Simulation summary

We ran DFT (r2SCAN) on a neutral Sc vacancy (14-fold site) in YSc4Ir5 (P4/mmm) (40-atom cell, from the pure elements) (remark: doubtful) and found that its ΔEf is 4.1 eV. We ran MACE-MPA-0 (machine-learned potential) on a neutral Li interstitial in In3GaAl3P7 (Imm2) (28-atom cell, from the pure elements) and found that its ΔEf is 0.0 eV. When a neutral vacancy on the Ge sublattice (site 3 of 7) in Ge11Si (R3) (in the silicon-rich limit, using a cell of 48 atoms) is calculated with DFT (r2SCAN), the ΔEf is 3.0 eV. We ran OFR2 on a neutral vacancy on the Sc sublattice (site 4 of 4) in Sc7AlN8 (Pmmm) (32-atom cell, chemical potentials of the pure elements) (remark: doubtful: it includes the strain energy of another functional's geometry) and found that its ΔEf is 9.3 eV. We ran r2SCAN+SOC on neutral antisite Pt on the Sc sublattice in ScPt4Al3 (R-3m) (32-atom cell, chemical potentials of the pure elements) (remark: doubtful: it includes the strain energy of another functional's geometry) and found that its ΔEf is 2.6 eV. When a neutral La interstitial in La2Ru3CoGa4 (P-4m2) (30-atom cell, from the pure elements) is calculated with r2SCAN+rVV10 (remark: doubtful), the ΔEf is 3.1 eV. When neutral antisite S on the Se sublattice (site 3 of 5) in Pb5SnSSe5 (P1) (36-atom cell, chemical potentials of the pure elements) is calculated with optB88-vdW (remark: doubtful: it includes the strain energy of another functional's geometry), the ΔEf is -0.2 eV. We ran DFT (r2SCAN) on a neutral vacancy on the vanadium sublattice in VCr3 (Cmcm) (in the vanadium-rich limit, using a cell of 32 atoms) and found that its ΔEf is 4.1 eV. We ran DFT (PBEsol) on neutral antisite In on the Na sublattice (site 1 of 2) in Na2InBiI6 (R3) (40-atom cell, chemical potentials of the pure elements) and found that its ΔEf is 1.9 eV. When a neutral vacancy on the Ta sublattice (6-fold site) in Sr2Ta5O9 (P4/mmm) (32-atom cell, chemical potentials of the pure elements) is calculated with DFT (r2SCAN), the ΔEf is 4.9 eV. When the neutral N interstitial in UPd5Al2 (Fmmm) (32-atom cell, chemical potentials of the pure elements) is calculated with DFT-LDA (remark: doubtful: it includes the strain energy of another functional's geometry), the ΔEf is -0.5 eV. When a neutral vacancy on the O sublattice (next to 3 In and 1 Zn) in MgZnIn4O8 (R3m) (28-atom cell, chemical potentials of the pure elements) is calculated with DFT-LDA (remark: doubtful: it includes the strain energy of another functional's geometry), the ΔEf is 4.3 eV.